Compound  Case  Functional  Remark  Bader charge of the attacked Nb [e]  Bader charge of the leaving O [e]  Bader charge of the molecule's N [e]  Bader charge of the transferred H [e]
Nb<sub>2</sub>O<sub>5</sub> (amorphous)  reaction Nb-O + NH3 → Nb-NH2 + H-O of one molecule with one Nb-O bond, TS for attack on Nb with 5 O ligands, at one bond of length 1.84 Å selected for a low transition state, leaving O attached to 2 Nb at 132° relative to the bond  r2SCAN+rVV10  a learned potential made the glass; other bonds change too  2.81  -1.19  -1.37  0.61